Simulation summary

According to r2SCAN, BiO$_{6}$SbSr$_{2}$ (space group R3) has a V/N of 16 Å3/atom.